{"formula": "gallium(III) nitride", "case": "magnesium-indium pair (Mg_Ga–In_Ga), charge 0, spin 1/2, about C1 symmetry, nucleus: Ga with 4 N at 1.91 to 1.96 Å, 1.91 Å from the atom with the most spin, the 3rd highest in isotropic coupling's size of 3 such", "xc": "DD-PBE0 on HSE06 geometries", "remark": "may not be the lowest state of this charge; the cell is far too small for this state; sensitive to the k-mesh", "CQ(⁶⁹Ga) [MHz]": -8.96, "net spin within the atom's Voronoi cell [electrons]": -0.002}
{"formula": "monoclinic gallium(III) oxide", "case": "tin-carbon pair (Sn_Ga–C_O), charge 0, spin 1/2, on the Ga site with 6 O at a mean 2.00 Å and the O site with 3 Ga at a mean 1.87 Å, about Cs symmetry, nucleus: Ga with 3 O at 1.86 to 1.89 Å and 1 C at 1.87 Å, 1.87 Å from the atom with the most spin, mean of 2 alike", "xc": "HSE06", "remark": "this charge is never the stable one", "CQ(⁶⁹Ga) [MHz]": -39.2, "ηQ": 0.50, "net spin within the atom's Voronoi cell [electrons]": 0.011, "local s-channel spin population (PAW-sphere projection) [electrons]": -0.009, "p contribution to the site's PAW-sphere spin magnetisation [electrons]": -0.004, "integrated d spin density inside the atomic PAW sphere [electrons]": 0.014}